Computed values

We ran r²SCAN+rVV10 on LiGdCl4 (I41/a) (remark: the magnetic order is undecided) and found that its maximum local magnetic moment is 6.97 μB, its volume magnetization μ0M is 0.60 T and its energy gain of the FM state over the most stable alternative spin configuration is 0.0 meV per magnetic atom. We ran r2SCAN meta-GGA on Li2MnP2 (I-42d) and found that its maximum local magnetic moment is 3.04 μB, its volume magnetization μ0M is 0.38 T, its magnitude of the spin polarisation of the Fermi-level density of states is 100 % and its energy gain of the FM state over the most stable alternative spin configuration is 52 meV per magnetic atom. In experiments on MnSi (B20, P213), the ordered moment is 0.4 μB (for Mn, approximate, low-temperature helical phase) and the saturation magnetisation is 0.205 T (bulk). When tetragonal MnSi (P4/mmm) is calculated with r2SCAN meta-GGA, the maximum local magnetic moment is 1.71 μB, the volume magnetization μ0M is 0.00 T, the magnitude of the spin polarisation of the Fermi-level density of states is 0.0 % and the energy gain of the FM state over the most stable alternative spin configuration is -66 meV per magnetic atom. When cubic FeCuLa2O6 (Fm-3m) is calculated with r²SCAN+U, the maximum local magnetic moment is 3.69 μB, the volume magnetization μ0M is 0.30 T and the energy gain of the FM state over the most stable alternative spin configuration is 153 meV per magnetic atom. We ran r²SCAN+rVV10 on trigonal AuLi2Te2 (P-3m1) (remark: the magnetic order is undecided) and found that its maximum local magnetic moment is 0.16 μB, its volume magnetization μ0M is 0.08 T, its magnitude of the spin polarisation of the Fermi-level density of states is 32 % and its energy gain of the FM state over the most stable alternative spin configuration is 8 meV per magnetic atom. We ran r²SCAN+rVV10 on trigonal Th2AsN2 (P-3m1) (remark: the magnetic order is undecided) and found that its maximum local magnetic moment is 0.24 μB, its volume magnetization μ0M is 0.00 T, its magnitude of the spin polarisation of the Fermi-level density of states is 0.0 % and its energy gain of the FM state over the most stable alternative spin configuration is -1 meV per magnetic atom. When tetragonal UNi4O5 (I4/m) is calculated with r²SCAN+U (remark: the magnetic order is undecided), the maximum local magnetic moment is 1.45 μB, the volume magnetization μ0M is 0.17 T, the magnitude of the spin polarisation of the Fermi-level density of states is 33 % and the energy gain of the FM state over the most stable alternative spin configuration is -36 meV per magnetic atom. When GdMo2Al4 (I4/mmm) is calculated with r2SCAN meta-GGA, the maximum local magnetic moment is 7.14 μB, the volume magnetization μ0M is 0.68 T, the magnitude of the spin polarisation of the Fermi-level density of states is 20 % and the energy gain of the FM state over the most stable alternative spin configuration is 27 meV per magnetic atom.